Computed values

## H* on Si-terminated IrSi(011) (b < a < c) pre-covered with 15.3 Si nm⁻², 1.57 nm² cell
rev-vdW-DF2 results
remark: the surface itself rearranges; the layer is metastable
d_min(H–Si), adsorbate H to surface Si: 1.50 Å